Computed values

We ran r2SCAN+rVV10 on Na₃Sn₄Cl₁₂ (Im3̄) and found that its ΔHf is -1.42 eV/atom. We ran r²SCAN on TiReSi (P6̄2m) and found that its abs. cross section per particle volume (small sphere in water, 400–700 nm) is 7.7 μm²/μm³ and its abs. cross section per particle volume (small sphere in water, 700–1350 nm) is 2.2 μm²/μm³. We ran HSE06 on Ca₄As₂S (I4̄2d) and found that its theoretical direct gap Eg^dir is 2.37 eV and its theoretical band gap including spin-orbit coupling is 2.30 eV. We ran r2SCAN+rVV10 on Cd2TeSe (R3m) and found that its Cd 4d PDOS per atom integrated over occupied states is 10, its centroid of the occupied Cd 4d PDOS (E_VBM = 0) is -8.34 eV, its Te 5s PDOS per atom integrated over occupied states is 1.9, its centroid of the occupied Te 5s PDOS (E_VBM = 0) is -10.79 eV, its Te 5p PDOS per atom integrated over occupied states is 5.1 and its centroid of the occupied Te 5p PDOS (E_VBM = 0) is -1.99 eV. We ran r2SCAN+U+rVV10 on FeTa₂F₁₂ (P1̄) and found that its saturation magnetisation μ_0M_s is 0.23 T. We ran r²SCAN on AgAu₅Zn (P4/mmm) and found that its mean Bader effective charge QB of Ag is 0.30 e, its mean Bader effective charge QB of Au is -0.19 e and its mean Bader effective charge QB of Zn is 0.64 e. We ran r²SCAN on Ag₃Mg₂(PO₄)₃ (C2/c) and found that its dNN(P–O) is 1.53 angstrom, its dNN(Mg–O) is 2.02 angstrom and its dNN(Ag–O) is 2.15 angstrom. We ran r²SCAN on ScNiRuZn (Pmmm) (remark: metallic, and in good metals electrons carry most of the heat) and found that its bulk/shear modulus ratio is 2.21, its longitudinal elastic wave velocity (vl) is 5.59 km/s, its speed of sound (transverse waves) is 2.97 km/s, its mean acoustic wave velocity is 3.32 km/s, its θD is 410 K and its minimum lattice thermal conductivity κ_min is 1.1 W m⁻¹ K⁻¹. When Nb₂Co₂InBi (I4̄2d) is calculated with r²SCAN, the Co quadrupolar coupling magnitude is 26.1 MHz, the highest NQR transition frequency for Co is 5.06 MHz, the Vzz at the In nucleus is -1.68 ×10²¹ V/m², the asymmetry parameter of the electric field gradient at In is 0.00, the In quadrupolar coupling magnitude is 31.3 MHz and the highest NQR transition frequency for In is 5.22 MHz. We ran r²SCAN on silver telluride (Ag₂Te) (P2₁2₁2₁) and found that its theoretical energy gap is 0.00 eV. Measurements on Ag2Te (P21/c) find a band gap of 0.01 eV. We ran HSE06 on Fr₂TlF₅ (P4/mmm) and found that its theoretical direct gap Eg^dir is 4.99 eV, its theoretical band gap including spin-orbit coupling is 4.97 eV and its theoretical minimum direct band gap with spin-orbit coupling is 4.97 eV. We ran r²SCAN on K₂W₃O₉(TeO₃) (P2₁/c) and found that its theoretical energy gap is 2.93 eV. We ran r²SCAN on Y₆PdAl₂ (P4₂/mnm) and found that its plasma energy ħω_p is 1.91 eV, its Fermi-surface rms average of vF is 2.24 ×10⁵ m/s and its product of resistivity and mean free path is 32.9 ×10⁻¹⁶ Ω m². We ran r2SCAN+rVV10 on C₅H₆F₆O₂ (P1) and found that its DOS effective mass md* of the conduction band is 1.6 m_e, its CB effective density of states at 300 K is 5e+19 cm^-3, its energy offset of the second conduction band from the first is 0.15 eV, its hole eff. mass is 26 m_e, its density-of-states mass md* for holes is 13 m_e and its valence-band effective DOS at 300 K is 1.2e+21 cm^-3. We ran r2SCAN+rVV10 on C₉H₁₀N₂S (P1̄) and found that its second-order elastic constant C45 is -3.3 GPa, its second-order elastic constant C46 is -1.2 GPa and its second-order elastic constant C56 is 0.4 GPa. We ran r²SCAN on Ti₂AgN (R3̄m) and found that its avg. Im ε_inter for λ from 800 to 2500 nm is 43. We ran r²SCAN on Sc2Mg (P-3m1) and found that its Sc 3d PDOS per atom integrated over occupied states is 1.9 and its barycentre of the filled part of the Sc 3d band referenced to the Fermi energy is -0.94 eV. When MnCo₂ (P3̄m1) is calculated with r²SCAN, the ΔHf is -0.04 eV/atom. We ran r²SCAN on ErHg (Pm3̄m) and found that its bulk modulus B is 78 GPa. When NaYbAs₂O₇ (C2) is calculated with r²SCAN, the As 4p PDOS per atom integrated over occupied states is 1.2, the centroid of the occupied As 4p PDOS (E_VBM = 0) is -4.99 eV, the O 2p PDOS per atom integrated over occupied states is 5.0 and the centroid of the occupied O 2p PDOS (E_VBM = 0) is -2.60 eV. We ran HSE06 on Ba₂FeHfO₆ (Fm3̄m) and found that its theoretical energy gap is 0.00 eV. We ran r2SCAN+rVV10 on YScTe₂ (P3̄m1) and found that its reflectance at a wavelength of 450 nm is 22 %, its reflectance at a wavelength of 550 nm is 21 %, its reflectance at a wavelength of 633 nm is 36 % and its reflectance at a wavelength of 650 nm is 40 %. When Cs₃Hf₂P₅S₁₈ (Cc) is calculated with r2SCAN+rVV10, the electron band mass is 2.50 m_e. We ran r²SCAN on HfRuIn₅ (P4/mmm) and found that its dNN(Ru–In) is 2.72 angstrom, its smallest indium–indium separation d_min is 2.98 angstrom and its dNN(Hf–In) is 3.13 angstrom.